Relaxed structures from a DFT study of interstitial B at the Σ5 (210)[001] symmetric tilt grain boundary in CsCl-type NiAl; one B atom per 0.37 nm² of boundary, pulled along its normal at 0 K with the lateral lattice held, 88-site bicrystal 5.7 Å across at its narrowest with boundaries 14 Å apart

They can include metastable forms, forms that only their symmetry keeps from distorting, and reference structures, such as a clean host or a free molecule. Many lattices were held, and may come from another functional. Learned potentials proposed many of the starting structures, and made any amorphous part.

A periodic cell (44 Al, 2 B and 44 Ni atoms), relaxed in RPBE with the lattice held, which leaves a tensile stress of 16.5 GPa along z:
90
Lattice="5.8323 0 0 2.9162 6.5207 0 0 0 33.3422" pbc="T T T"
Al 3.688 3.922 1.046
Al 6.509 3.921 1.043
Ni 8.014 5.785 1.757
Ni 5.099 5.812 1.989
Al 0.722 1.245 2.463
Al 3.643 1.245 2.469
Ni 2.182 3.228 3.134
Ni 5.099 3.22 3.114
Al 3.628 5.241 3.95
Al 6.569 5.241 3.951
Ni 2.182 0.715 4.659
Ni 5.099 0.741 4.662
Al 3.641 2.729 5.357
Al 6.556 2.729 5.358
Ni 2.181 4.73 6.082
Ni 5.099 4.722 6.129
Al 0.723 0.223 6.822
Al 3.64 0.224 6.823
Ni 2.181 2.232 7.531
Ni 5.097 2.24 7.557
Al 3.633 4.235 8.279
Al 6.559 4.235 8.283
Ni 5.095 6.239 9.004
Ni 8.013 6.246 9.004
Al 3.633 1.723 9.704
Al 6.557 1.725 9.708
Ni 2.18 3.716 10.468
Ni 5.093 3.708 10.451
Al 3.638 5.721 11.148
Al 6.551 5.723 11.154
Ni 2.179 1.218 11.863
Ni 5.091 1.219 11.86
Al 3.636 3.204 12.671
Al 6.55 3.208 12.658
Ni 5.088 5.223 13.276
Ni 8.014 5.22 13.266
Al 0.716 0.683 14.022
Al 3.634 0.73 14.073
Ni 2.11 2.699 15.023
Ni 5.156 2.699 15.024
Al 6.551 4.748 15.442
Al 3.632 4.702 15.496
Ni 2.194 0.208 16.189
Ni 5.072 0.209 16.189
B 6.55 1.643 16.218
Al 2.222 2.599 17.715
Al 5.043 2.599 17.714
Ni 0.716 0.737 18.428
Ni 3.634 0.709 18.66
Al 5.088 5.276 19.135
Al 8.011 5.275 19.135
Ni 3.633 3.299 19.785
Ni 6.549 3.293 19.805
Al 2.163 1.279 20.621
Al 5.105 1.279 20.622
Ni 3.634 5.778 21.335
Ni 6.55 5.804 21.325
Al 2.176 3.79 22.029
Al 5.093 3.789 22.029
Ni 3.634 1.796 22.8
Ni 6.552 1.79 22.758
Al 5.093 6.294 23.493
Al 8.009 6.295 23.492
Ni 3.635 4.279 24.226
Ni 6.553 4.284 24.207
Al 2.174 2.283 24.956
Al 5.099 2.284 24.951
Ni 0.72 0.273 25.673
Ni 3.639 0.279 25.673
Al 2.176 4.794 26.379
Al 5.1 4.796 26.376
Ni 3.641 2.812 27.123
Ni 6.554 2.804 27.14
Al 2.183 0.797 27.823
Al 5.096 0.798 27.817
Ni 3.641 5.301 28.531
Ni 6.555 5.301 28.536
Al 2.184 3.312 29.33
Al 5.097 3.315 29.342
Ni 0.72 1.3 29.933
Ni 3.646 1.295 29.946
Al 5.098 5.79 30.745
Al 8.017 5.837 30.694
Ni 3.576 3.821 31.697
Ni 6.623 3.822 31.694
Al 2.182 1.772 32.111
Al 5.101 1.817 32.166
B 2.183 4.878 32.89
Ni 3.661 6.311 32.862
Ni 6.539 6.312 32.859

A periodic cell (44 Al and 44 Ni atoms), relaxed in r2SCAN with the lattice held, which leaves a tensile stress of 0.2 GPa along z:
88
Lattice="5.7241 0 0 2.862 6.3997 0 0 0 28.8312" pbc="T T T"
Al 3.576 4.391 0.747
Al 6.438 4.391 0.747
Ni 5.007 6.174 1.604
Ni 7.868 6.174 1.605
Al 3.575 1.72 1.887
Al 6.438 1.72 1.887
Ni 2.145 3.61 2.639
Ni 5.006 3.61 2.639
Al 3.576 5.534 3.385
Al 6.437 5.534 3.386
Ni 2.144 1.112 3.922
Ni 5.006 1.112 3.922
Al 3.575 2.988 4.578
Al 6.437 2.988 4.577
Ni 5.006 4.885 5.261
Ni 7.868 4.886 5.261
Al 0.713 0.426 5.871
Al 3.574 0.426 5.871
Ni 2.143 2.331 6.483
Ni 5.006 2.331 6.483
Al 3.574 4.263 7.171
Al 6.436 4.263 7.171
Ni 5.005 6.201 7.805
Ni 7.867 6.201 7.804
Al 3.574 1.721 8.43
Al 6.436 1.721 8.43
Ni 2.142 3.656 9.088
Ni 5.005 3.655 9.088
Al 3.573 5.56 9.732
Al 6.436 5.56 9.732
Ni 2.142 1.072 10.368
Ni 5.004 1.072 10.369
Al 3.573 3.002 10.965
Al 6.435 3.002 10.966
Ni 5.004 4.892 11.677
Ni 7.866 4.892 11.677
Al 0.711 0.435 12.3
Al 3.573 0.435 12.298
Ni 2.142 2.359 12.804
Ni 5.003 2.359 12.804
Al 3.573 4.175 13.674
Al 6.435 4.173 13.673
Ni 5.006 6.084 14.07
Ni 7.865 6.084 14.071
Al 2.144 2.009 15.162
Al 5.006 2.009 15.162
Ni 0.713 0.226 16.018
Ni 3.575 0.227 16.02
Al 2.144 4.68 16.301
Al 5.006 4.68 16.302
Ni 3.575 2.791 17.054
Ni 6.437 2.791 17.053
Al 2.144 0.867 17.8
Al 5.007 0.867 17.8
Ni 3.575 5.289 18.336
Ni 6.438 5.289 18.337
Al 2.145 3.413 18.992
Al 5.007 3.412 18.992
Ni 0.714 1.516 19.675
Ni 3.576 1.516 19.676
Al 5.007 5.974 20.285
Al 7.87 5.975 20.285
Ni 3.576 4.069 20.898
Ni 6.439 4.07 20.897
Al 2.146 2.138 21.586
Al 5.008 2.138 21.586
Ni 0.715 0.2 22.219
Ni 3.577 0.199 22.219
Al 2.146 4.68 22.845
Al 5.008 4.68 22.845
Ni 3.577 2.746 23.504
Ni 6.439 2.745 23.503
Al 2.146 0.841 24.147
Al 5.008 0.841 24.147
Ni 3.578 5.329 24.784
Ni 6.439 5.329 24.784
Al 2.146 3.398 25.38
Al 5.008 3.398 25.381
Ni 0.715 1.508 26.092
Ni 3.578 1.509 26.093
Al 5.009 5.965 26.716
Al 7.87 5.965 26.714
Ni 3.577 4.041 27.22
Ni 6.44 4.041 27.22
Al 2.146 2.226 28.09
Al 5.008 2.228 28.089
Ni 0.714 0.316 28.486
Ni 3.578 0.317 28.486

A periodic cell (44 Al and 44 Ni atoms), relaxed in r2SCAN with the lattice held, which leaves a tensile stress of 7.5 GPa along z:
88
Lattice="5.7241 0 0 2.862 6.3997 0 0 0 29.6961" pbc="T T T"
Al 3.578 4.297 0.778
Al 6.44 4.297 0.778
Ni 5.009 6.087 1.661
Ni 7.871 6.086 1.661
Al 3.578 1.635 1.954
Al 6.44 1.634 1.955
Ni 2.147 3.533 2.725
Ni 5.009 3.532 2.726
Al 3.577 5.468 3.49
Al 6.439 5.467 3.49
Ni 2.146 1.048 4.041
Ni 5.007 1.047 4.041
Al 3.576 2.935 4.72
Al 6.438 2.934 4.72
Ni 5.007 4.84 5.417
Ni 7.869 4.841 5.417
Al 0.713 0.386 6.044
Al 3.575 0.386 6.044
Ni 2.144 2.3 6.675
Ni 5.005 2.3 6.676
Al 3.575 4.243 7.384
Al 6.437 4.243 7.384
Ni 5.005 6.191 8.03
Ni 7.867 6.191 8.03
Al 3.574 1.72 8.682
Al 6.436 1.72 8.682
Ni 2.142 3.663 9.359
Ni 5.004 3.663 9.361
Al 3.574 5.582 10.013
Al 6.435 5.582 10.014
Ni 2.142 1.105 10.679
Ni 5.005 1.105 10.679
Al 3.574 3.038 11.297
Al 6.435 3.038 11.298
Ni 5.004 4.946 12.015
Ni 7.867 4.947 12.014
Al 0.711 0.486 12.653
Al 3.574 0.486 12.652
Ni 2.143 2.421 13.201
Ni 5.004 2.421 13.201
Al 3.573 4.264 14.042
Al 6.435 4.263 14.042
Ni 5.005 6.18 14.491
Ni 7.865 6.181 14.49
Al 2.144 2.096 15.626
Al 5.006 2.096 15.626
Ni 0.712 0.307 16.509
Ni 3.575 0.307 16.51
Al 2.144 4.758 16.803
Al 5.006 4.758 16.803
Ni 3.575 2.86 17.574
Ni 6.438 2.86 17.574
Al 2.145 0.925 18.339
Al 5.007 0.925 18.338
Ni 3.577 5.344 18.889
Ni 6.438 5.344 18.889
Al 2.146 3.458 19.569
Al 5.008 3.458 19.569
Ni 0.715 1.552 20.266
Ni 3.577 1.552 20.266
Al 5.008 6.006 20.892
Al 7.871 6.006 20.892
Ni 3.578 4.092 21.525
Ni 6.44 4.092 21.524
Al 2.147 2.15 22.233
Al 5.009 2.149 22.233
Ni 0.717 0.202 22.879
Ni 3.578 0.202 22.878
Al 2.147 4.672 23.53
Al 5.01 4.672 23.53
Ni 3.579 2.731 24.209
Ni 6.441 2.73 24.209
Al 2.148 0.811 24.862
Al 5.01 0.811 24.862
Ni 3.58 5.287 25.527
Ni 6.441 5.287 25.528
Al 2.148 3.354 26.146
Al 5.011 3.354 26.146
Ni 0.718 1.445 26.862
Ni 3.579 1.446 26.863
Al 5.011 5.906 27.501
Al 7.872 5.907 27.501
Ni 3.579 3.972 28.05
Ni 6.441 3.972 28.05
Al 2.148 2.13 28.89
Al 5.011 2.13 28.891
Ni 0.718 0.213 29.339
Ni 3.579 0.213 29.339

A periodic cell (44 Al and 44 Ni atoms), relaxed in r2SCAN with the lattice held, which leaves a tensile stress of 12.4 GPa along z:
88
Lattice="5.7241 0 0 2.862 6.3997 0 0 0 30.561" pbc="T T T"
Al 3.574 4.158 0.808
Al 6.436 4.158 0.809
Ni 5.006 5.948 1.719
Ni 7.868 5.948 1.718
Al 0.713 1.5 2.033
Al 3.575 1.5 2.033
Ni 2.144 3.407 2.801
Ni 5.006 3.407 2.801
Al 3.575 5.363 3.598
Al 6.436 5.363 3.598
Ni 2.143 0.953 4.152
Ni 5.005 0.952 4.152
Al 3.574 2.857 4.868
Al 6.436 2.857 4.868
Ni 2.143 4.786 5.584
Ni 5.005 4.786 5.584
Al 0.712 0.344 6.215
Al 3.574 0.344 6.215
Ni 2.143 2.273 6.894
Ni 5.005 2.273 6.894
Al 3.574 4.225 7.596
Al 6.436 4.225 7.596
Ni 5.005 6.179 8.253
Ni 7.867 6.179 8.253
Al 3.574 1.717 8.938
Al 6.436 1.717 8.938
Ni 2.143 3.667 9.614
Ni 5.005 3.667 9.613
Al 3.574 5.61 10.295
Al 6.436 5.61 10.295
Ni 2.143 1.149 10.986
Ni 5.006 1.15 10.986
Al 3.574 3.102 11.626
Al 6.436 3.102 11.626
Ni 5.005 5.037 12.35
Ni 7.867 5.037 12.35
Al 0.713 0.582 13.009
Al 3.575 0.582 13.008
Ni 2.144 2.536 13.602
Ni 5.006 2.536 13.602
Al 3.575 4.405 14.406
Al 6.437 4.405 14.406
Ni 5.007 6.334 14.914
Ni 7.868 6.333 14.914
Al 2.148 2.237 16.09
Al 5.011 2.237 16.089
Ni 0.717 0.447 16.999
Ni 3.579 0.447 16.999
Al 5.01 4.895 17.314
Al 7.873 4.895 17.313
Ni 3.579 2.988 18.082
Ni 6.441 2.988 18.082
Al 2.149 1.032 18.878
Al 5.011 1.032 18.878
Ni 3.58 5.442 19.432
Ni 6.442 5.442 19.432
Al 2.149 3.538 20.148
Al 5.011 3.538 20.148
Ni 3.58 1.609 20.865
Ni 6.442 1.609 20.865
Al 5.011 6.051 21.495
Al 7.873 6.051 21.495
Ni 3.58 4.123 22.174
Ni 6.442 4.123 22.174
Al 2.149 2.171 22.876
Al 5.011 2.171 22.877
Ni 0.718 0.217 23.532
Ni 3.58 0.217 23.532
Al 2.148 4.679 24.218
Al 5.011 4.679 24.218
Ni 3.579 2.73 24.893
Ni 6.442 2.73 24.893
Al 2.149 0.787 25.575
Al 5.011 0.787 25.575
Ni 3.579 5.248 26.266
Ni 6.441 5.247 26.266
Al 2.148 3.295 26.906
Al 5.01 3.295 26.906
Ni 0.717 1.36 27.63
Ni 3.58 1.36 27.63
Al 5.01 5.815 28.288
Al 7.872 5.815 28.289
Ni 3.579 3.861 28.882
Ni 6.441 3.861 28.882
Al 2.148 1.991 29.686
Al 5.01 1.991 29.686
Ni 0.717 0.063 30.194
Ni 3.579 0.063 30.194

A periodic cell (44 Al and 44 Ni atoms), relaxed in r2SCAN with the lattice held, which leaves a tensile stress of 16.1 GPa along z:
88
Lattice="5.7241 0 0 2.862 6.3997 0 0 0 31.426" pbc="T T T"
Al 3.581 4.033 0.842
Al 6.443 4.033 0.841
Ni 5.012 5.825 1.776
Ni 7.874 5.825 1.776
Al 0.719 1.377 2.141
Al 3.581 1.377 2.141
Ni 2.15 3.298 2.879
Ni 5.012 3.298 2.879
Al 3.581 5.271 3.707
Al 6.443 5.271 3.707
Ni 2.15 0.867 4.272
Ni 5.012 0.867 4.272
Al 3.581 2.794 5.021
Al 6.443 2.794 5.021
Ni 2.15 4.747 5.754
Ni 5.012 4.747 5.755
Al 0.719 0.32 6.39
Al 3.581 0.32 6.39
Ni 2.15 2.266 7.123
Ni 5.012 2.266 7.123
Al 3.58 4.223 7.809
Al 6.442 4.223 7.809
Ni 5.011 6.184 8.472
Ni 7.873 6.184 8.472
Al 3.581 1.73 9.196
Al 6.443 1.73 9.196
Ni 2.15 3.687 9.864
Ni 5.012 3.686 9.864
Al 3.58 5.652 10.569
Al 6.442 5.652 10.569
Ni 2.149 1.208 11.292
Ni 5.011 1.208 11.293
Al 3.58 3.179 11.95
Al 6.442 3.179 11.95
Ni 5.011 5.14 12.669
Ni 7.873 5.14 12.669
Al 0.718 0.691 13.363
Al 3.58 0.691 13.363
Ni 2.149 2.661 13.995
Ni 5.011 2.661 13.995
Al 3.579 4.553 14.751
Al 6.441 4.553 14.751
Ni 2.148 0.087 15.326
Ni 5.01 0.087 15.326
Al 2.145 2.365 16.555
Al 5.007 2.364 16.555
Ni 0.714 0.572 17.489
Ni 3.576 0.572 17.489
Al 5.006 5.02 17.854
Al 7.869 5.02 17.854
Ni 3.575 3.099 18.592
Ni 6.437 3.098 18.592
Al 2.145 1.126 19.42
Al 5.007 1.126 19.42
Ni 3.576 5.53 19.984
Ni 6.438 5.53 19.985
Al 2.145 3.603 20.734
Al 5.007 3.603 20.734
Ni 3.576 1.649 21.469
Ni 6.438 1.649 21.469
Al 5.007 6.076 22.103
Al 7.869 6.076 22.103
Ni 3.576 4.13 22.837
Ni 6.438 4.13 22.837
Al 2.145 2.173 23.523
Al 5.007 2.173 23.523
Ni 0.714 0.212 24.185
Ni 3.576 0.212 24.185
Al 2.145 4.666 24.909
Al 5.007 4.666 24.909
Ni 3.576 2.71 25.577
Ni 6.438 2.71 25.577
Al 2.145 0.744 26.282
Al 5.007 0.744 26.282
Ni 3.577 5.189 27.005
Ni 6.439 5.189 27.006
Al 2.146 3.218 27.663
Al 5.008 3.218 27.663
Ni 0.715 1.256 28.382
Ni 3.577 1.256 28.382
Al 5.008 5.706 29.076
Al 7.87 5.706 29.076
Ni 3.577 3.736 29.708
Ni 6.439 3.736 29.708
Al 2.146 1.844 30.464
Al 5.009 1.844 30.464
Ni 3.578 6.31 31.038
Ni 6.44 6.31 31.038

A periodic cell (44 Al and 44 Ni atoms), relaxed in r2SCAN with the lattice held, which leaves a tensile stress of 18.5 GPa along z:
88
Lattice="5.7241 0 0 2.862 6.3997 0 0 0 32.2909" pbc="T T T"
Al 3.582 4.031 0.921
Al 6.444 4.031 0.921
Ni 5.014 5.871 1.825
Ni 7.875 5.871 1.826
Al 0.72 1.394 2.393
Al 3.582 1.394 2.393
Ni 2.151 3.34 2.977
Ni 5.013 3.34 2.979
Al 3.581 5.306 3.821
Al 6.444 5.306 3.821
Ni 2.15 0.885 4.492
Ni 5.012 0.885 4.492
Al 3.58 2.849 5.185
Al 6.443 2.849 5.185
Ni 5.011 4.808 5.929
Ni 7.873 4.809 5.931
Al 0.718 0.387 6.605
Al 3.579 0.387 6.605
Ni 2.148 2.354 7.327
Ni 5.01 2.354 7.326
Al 3.579 4.309 8.028
Al 6.44 4.309 8.028
Ni 5.01 6.272 8.711
Ni 7.871 6.272 8.709
Al 3.578 1.829 9.429
Al 6.44 1.829 9.429
Ni 2.146 3.785 10.122
Ni 5.008 3.785 10.122
Al 3.577 5.759 10.829
Al 6.439 5.758 10.83
Ni 2.145 1.33 11.543
Ni 5.008 1.33 11.545
Al 3.576 3.297 12.262
Al 6.439 3.297 12.263
Ni 5.008 5.271 12.944
Ni 7.869 5.271 12.944
Al 0.714 0.833 13.646
Al 3.576 0.833 13.647
Ni 2.145 2.797 14.39
Ni 5.007 2.797 14.388
Al 3.577 4.722 15.042
Al 6.438 4.721 15.042
Ni 2.147 0.268 15.636
Ni 5.008 0.267 15.636
Al 2.15 2.368 17.066
Al 5.013 2.368 17.065
Ni 0.719 0.528 17.97
Ni 3.581 0.528 17.97
Al 5.013 5.004 18.536
Al 7.875 5.004 18.536
Ni 3.582 3.058 19.124
Ni 6.443 3.059 19.122
Al 2.151 1.092 19.965
Al 5.013 1.092 19.965
Ni 3.583 5.513 20.636
Ni 6.445 5.513 20.636
Al 2.151 3.55 21.33
Al 5.014 3.55 21.329
Ni 0.721 1.59 22.074
Ni 3.583 1.589 22.073
Al 5.014 6.011 22.749
Al 7.876 6.012 22.749
Ni 3.583 4.045 23.472
Ni 6.445 4.045 23.472
Al 2.153 2.09 24.172
Al 5.015 2.09 24.172
Ni 0.722 0.127 24.854
Ni 3.584 0.126 24.854
Al 2.153 4.57 25.573
Al 5.015 4.57 25.573
Ni 3.585 2.614 26.266
Ni 6.447 2.614 26.266
Al 2.153 0.64 26.974
Al 5.016 0.64 26.974
Ni 3.585 5.069 27.689
Ni 6.447 5.069 27.688
Al 2.155 3.102 28.407
Al 5.017 3.101 28.407
Ni 0.723 1.128 29.089
Ni 3.585 1.127 29.089
Al 5.016 5.565 29.791
Al 7.878 5.565 29.792
Ni 3.586 3.601 30.533
Ni 6.448 3.6 30.533
Al 2.154 1.676 31.187
Al 5.016 1.676 31.186
Ni 3.585 6.131 31.781
Ni 6.446 6.13 31.781

A periodic cell (44 Al and 44 Ni atoms), relaxed in r2SCAN with the lattice held, which leaves a tensile stress of 18.9 GPa along z:
88
Lattice="5.7241 0 0 2.862 6.3997 0 0 0 32.5071" pbc="T T T"
Al 3.574 4.055 0.953
Al 6.436 4.055 0.953
Ni 5.006 5.899 1.848
Ni 7.868 5.9 1.848
Al 0.713 1.418 2.453
Al 3.575 1.419 2.453
Ni 2.144 3.368 3.008
Ni 5.006 3.368 3.009
Al 3.575 5.331 3.855
Al 6.437 5.331 3.855
Ni 2.143 0.906 4.547
Ni 5.005 0.907 4.546
Al 3.574 2.876 5.229
Al 6.436 2.876 5.229
Ni 5.005 4.836 5.975
Ni 7.867 4.836 5.975
Al 0.712 0.414 6.658
Al 3.574 0.414 6.658
Ni 2.143 2.383 7.377
Ni 5.005 2.383 7.377
Al 3.574 4.338 8.08
Al 6.436 4.338 8.08
Ni 5.005 6.301 8.765
Ni 7.867 6.301 8.766
Al 3.574 1.859 9.485
Al 6.436 1.859 9.485
Ni 2.142 3.815 10.18
Ni 5.004 3.815 10.18
Al 3.574 5.79 10.889
Al 6.435 5.79 10.889
Ni 2.142 1.365 11.605
Ni 5.005 1.364 11.603
Al 3.573 3.331 12.332
Al 6.435 3.331 12.332
Ni 5.004 5.307 13.005
Ni 7.866 5.307 13.006
Al 0.711 0.872 13.711
Al 3.574 0.872 13.711
Ni 2.143 2.834 14.472
Ni 5.005 2.834 14.472
Al 3.574 4.766 15.107
Al 6.436 4.766 15.107
Ni 2.144 0.315 15.704
Ni 5.005 0.315 15.704
Al 2.156 2.348 17.208
Al 5.018 2.347 17.209
Ni 0.724 0.502 18.102
Ni 3.586 0.502 18.101
Al 5.017 4.983 18.709
Al 7.879 4.984 18.709
Ni 3.585 3.034 19.263
Ni 6.448 3.034 19.262
Al 2.155 1.071 20.109
Al 5.017 1.071 20.109
Ni 3.587 5.495 20.803
Ni 6.449 5.496 20.803
Al 2.155 3.526 21.483
Al 5.017 3.526 21.483
Ni 0.724 1.566 22.23
Ni 3.587 1.566 22.23
Al 5.018 5.988 22.913
Al 7.879 5.988 22.913
Ni 3.586 4.019 23.63
Ni 6.448 4.019 23.631
Al 2.156 2.065 24.335
Al 5.018 2.065 24.335
Ni 0.725 0.101 25.019
Ni 3.587 0.102 25.019
Al 2.156 4.544 25.739
Al 5.018 4.544 25.739
Ni 3.587 2.588 26.435
Ni 6.449 2.589 26.434
Al 2.155 0.613 27.144
Al 5.018 0.614 27.144
Ni 3.586 5.04 27.859
Ni 6.449 5.04 27.859
Al 2.156 3.074 28.586
Al 5.018 3.074 28.586
Ni 0.725 1.098 29.261
Ni 3.587 1.098 29.261
Al 5.018 5.534 29.966
Al 7.88 5.534 29.967
Ni 3.586 3.572 30.726
Ni 6.448 3.572 30.726
Al 2.155 1.641 31.362
Al 5.017 1.641 31.363
Ni 3.586 6.092 31.96
Ni 6.448 6.092 31.96

A periodic cell (44 Al and 44 Ni atoms), relaxed in PBEsol with the lattice held, which leaves a tensile stress of 0.3 GPa along z:
88
Lattice="5.7258 0 0 2.8629 6.4016 0 0 0 28.8398" pbc="T T T"
Al 3.578 4.423 0.731
Al 6.441 4.422 0.731
Ni 5.01 6.198 1.607
Ni 7.871 6.2 1.603
Al 3.578 1.743 1.886
Al 6.441 1.743 1.885
Ni 2.147 3.636 2.628
Ni 5.01 3.636 2.629
Al 3.577 5.555 3.385
Al 6.441 5.555 3.385
Ni 2.147 1.131 3.918
Ni 5.01 1.133 3.916
Al 3.578 3.008 4.571
Al 6.442 3.008 4.571
Ni 5.01 4.902 5.26
Ni 7.873 4.902 5.261
Al 0.715 0.445 5.868
Al 3.578 0.445 5.868
Ni 2.146 2.35 6.48
Ni 5.01 2.35 6.48
Al 3.578 4.282 7.169
Al 6.441 4.283 7.17
Ni 5.009 6.223 7.803
Ni 7.873 6.223 7.803
Al 3.578 1.739 8.432
Al 6.441 1.74 8.432
Ni 2.147 3.677 9.086
Ni 5.009 3.677 9.086
Al 3.578 5.582 9.734
Al 6.44 5.582 9.734
Ni 2.147 1.088 10.378
Ni 5.008 1.088 10.377
Al 3.577 3.022 10.961
Al 6.44 3.022 10.961
Ni 5.009 4.914 11.676
Ni 7.871 4.914 11.676
Al 0.714 0.451 12.319
Al 3.577 0.452 12.322
Ni 2.145 2.376 12.796
Ni 5.01 2.376 12.796
Al 3.577 4.171 13.661
Al 6.44 4.173 13.662
Ni 5.006 6.066 14.082
Ni 7.873 6.066 14.082
Al 2.145 1.983 15.151
Al 5.008 1.983 15.151
Ni 0.714 0.207 16.026
Ni 3.577 0.206 16.024
Al 2.146 4.662 16.305
Al 5.008 4.662 16.305
Ni 3.577 2.77 17.048
Ni 6.44 2.77 17.049
Al 2.146 0.851 17.805
Al 5.008 0.85 17.805
Ni 3.577 5.274 18.337
Ni 6.439 5.274 18.336
Al 2.145 3.398 18.991
Al 5.008 3.398 18.99
Ni 0.714 1.504 19.681
Ni 3.577 1.504 19.68
Al 5.008 5.961 20.287
Al 7.871 5.961 20.288
Ni 3.577 4.055 20.9
Ni 6.439 4.055 20.901
Al 2.146 2.123 21.589
Al 5.008 2.123 21.589
Ni 0.714 0.184 22.223
Ni 3.577 0.184 22.224
Al 2.146 4.667 22.851
Al 5.008 4.667 22.852
Ni 3.577 2.729 23.505
Ni 6.44 2.729 23.505
Al 2.145 0.824 24.154
Al 5.009 0.824 24.154
Ni 3.577 5.318 24.798
Ni 6.441 5.318 24.798
Al 2.146 3.384 25.381
Al 5.009 3.383 25.38
Ni 0.714 1.492 26.096
Ni 3.578 1.492 26.096
Al 5.009 5.955 26.739
Al 7.872 5.954 26.744
Ni 3.579 4.03 27.216
Ni 6.439 4.03 27.215
Al 2.146 2.236 28.081
Al 5.009 2.232 28.081
Ni 0.719 0.34 28.502
Ni 3.574 0.341 28.502

A periodic cell (44 Al and 44 Ni atoms), relaxed in PBEsol with the lattice held, which leaves a tensile stress of 7.3 GPa along z:
88
Lattice="5.7258 0 0 2.8629 6.4016 0 0 0 29.705" pbc="T T T"
Al 3.573 4.33 0.761
Al 6.436 4.329 0.76
Ni 5.005 6.112 1.662
Ni 7.866 6.111 1.662
Al 3.573 1.659 1.953
Al 6.436 1.658 1.952
Ni 2.142 3.558 2.714
Ni 5.004 3.558 2.714
Al 3.573 5.49 3.49
Al 6.435 5.49 3.491
Ni 2.142 1.07 4.035
Ni 5.004 1.07 4.035
Al 3.573 2.956 4.713
Al 6.436 2.956 4.713
Ni 5.004 4.859 5.418
Ni 7.868 4.86 5.418
Al 0.71 0.408 6.041
Al 3.572 0.408 6.041
Ni 2.141 2.324 6.676
Ni 5.004 2.323 6.674
Al 3.573 4.267 7.384
Al 6.435 4.267 7.383
Ni 5.004 6.218 8.03
Ni 7.867 6.218 8.029
Al 3.573 1.743 8.686
Al 6.435 1.743 8.685
Ni 2.141 3.688 9.356
Ni 5.004 3.689 9.358
Al 3.572 5.61 10.016
Al 6.436 5.61 10.016
Ni 2.141 1.127 10.691
Ni 5.004 1.127 10.691
Al 3.573 3.066 11.294
Al 6.436 3.066 11.293
Ni 5.005 4.979 12.013
Ni 7.867 4.979 12.014
Al 0.71 0.512 12.677
Al 3.573 0.512 12.679
Ni 2.141 2.449 13.191
Ni 5.006 2.448 13.192
Al 3.573 4.271 14.03
Al 6.436 4.272 14.032
Ni 5.002 6.172 14.505
Ni 7.869 6.172 14.506
Al 2.141 2.081 15.612
Al 5.004 2.08 15.613
Ni 0.71 0.299 16.516
Ni 3.572 0.298 16.514
Al 2.141 4.752 16.805
Al 5.004 4.751 16.806
Ni 3.572 2.852 17.565
Ni 6.435 2.852 17.566
Al 2.142 0.921 18.343
Al 5.004 0.92 18.342
Ni 3.572 5.342 18.889
Ni 6.436 5.341 18.889
Al 2.141 3.455 19.566
Al 5.004 3.455 19.566
Ni 0.71 1.551 20.271
Ni 3.572 1.551 20.271
Al 5.004 6.002 20.894
Al 7.867 6.002 20.894
Ni 3.573 4.087 21.527
Ni 6.436 4.087 21.527
Al 2.141 2.143 22.237
Al 5.004 2.143 22.236
Ni 0.71 0.193 22.883
Ni 3.572 0.193 22.882
Al 2.141 4.667 23.538
Al 5.004 4.666 23.538
Ni 3.573 2.722 24.21
Ni 6.436 2.722 24.21
Al 2.142 0.8 24.869
Al 5.004 0.8 24.869
Ni 3.572 5.283 25.543
Ni 6.436 5.283 25.543
Al 2.141 3.344 26.146
Al 5.004 3.344 26.146
Ni 0.71 1.433 26.866
Ni 3.573 1.432 26.867
Al 5.004 5.899 27.53
Al 7.867 5.898 27.53
Ni 3.573 3.963 28.045
Ni 6.435 3.962 28.044
Al 2.141 2.139 28.884
Al 5.004 2.138 28.883
Ni 0.711 0.238 29.358
Ni 3.573 0.238 29.357

A periodic cell (44 Al and 44 Ni atoms), relaxed in PBEsol with the lattice held, which leaves a tensile stress of 12.0 GPa along z:
88
Lattice="5.7258 0 0 2.8629 6.4016 0 0 0 30.5702" pbc="T T T"
Al 3.568 4.18 0.788
Al 6.431 4.181 0.788
Ni 5 5.963 1.718
Ni 7.863 5.963 1.717
Al 0.706 1.516 2.023
Al 3.569 1.515 2.024
Ni 2.137 3.424 2.786
Ni 5 3.424 2.786
Al 3.569 5.378 3.597
Al 6.432 5.378 3.597
Ni 2.137 0.969 4.14
Ni 5 0.969 4.14
Al 3.569 2.873 4.861
Al 6.431 2.873 4.861
Ni 5 4.802 5.588
Ni 7.863 4.802 5.586
Al 0.705 0.365 6.208
Al 3.568 0.365 6.209
Ni 2.136 2.295 6.898
Ni 4.999 2.294 6.898
Al 3.568 4.247 7.596
Al 6.431 4.247 7.595
Ni 5 6.203 8.246
Ni 7.862 6.204 8.247
Al 3.568 1.737 8.944
Al 6.431 1.737 8.944
Ni 2.136 3.688 9.609
Ni 5 3.689 9.609
Al 3.568 5.635 10.295
Al 6.431 5.635 10.295
Ni 2.137 1.17 11.002
Ni 5 1.17 11.001
Al 3.568 3.129 11.622
Al 6.431 3.129 11.623
Ni 4.999 5.069 12.348
Ni 7.862 5.07 12.349
Al 0.705 0.607 13.036
Al 3.568 0.607 13.035
Ni 2.137 2.562 13.592
Ni 4.999 2.563 13.591
Al 3.568 4.415 14.396
Al 6.431 4.414 14.396
Ni 5.001 6.326 14.932
Ni 7.862 6.326 14.931
Al 2.142 2.224 16.075
Al 5.005 2.224 16.074
Ni 0.709 0.441 17.002
Ni 3.573 0.441 17.002
Al 5.004 4.888 17.308
Al 7.867 4.889 17.309
Ni 3.573 2.98 18.072
Ni 6.435 2.98 18.072
Al 2.141 1.026 18.882
Al 5.004 1.026 18.882
Ni 3.574 5.435 19.424
Ni 6.436 5.435 19.424
Al 2.142 3.531 20.147
Al 5.004 3.531 20.147
Ni 3.573 1.601 20.872
Ni 6.436 1.602 20.872
Al 5.005 6.039 21.493
Al 7.868 6.039 21.493
Ni 3.574 4.11 22.185
Ni 6.437 4.11 22.184
Al 2.143 2.157 22.881
Al 5.005 2.158 22.881
Ni 0.711 0.2 23.532
Ni 3.574 0.201 23.532
Al 2.143 4.667 24.23
Al 5.005 4.668 24.23
Ni 3.574 2.716 24.894
Ni 6.437 2.715 24.893
Al 2.143 0.769 25.58
Al 5.005 0.769 25.581
Ni 3.575 5.234 26.289
Ni 6.437 5.235 26.288
Al 2.143 3.276 26.907
Al 5.006 3.275 26.907
Ni 0.712 1.335 27.634
Ni 3.574 1.334 27.634
Al 5.006 5.797 28.322
Al 7.869 5.797 28.323
Ni 3.574 3.841 28.876
Ni 6.437 3.842 28.876
Al 2.143 1.991 29.681
Al 5.006 1.99 29.682
Ni 0.712 0.08 30.218
Ni 3.574 0.08 30.218
